DFT results

rev-vdW-DF2 predicts that SiH$_{3}$SiH$_{2}$/Cu(111) has a nearest surface Cu distance from adsorbate Si of 2.29 Å, a nearest surface Cu distance from adsorbate H of 1.67 Å, a longest silicon-hydrogen bond length in the adsorbate of 1.62 Å and a r(Si–Si) within the adsorbate of 2.66 Å.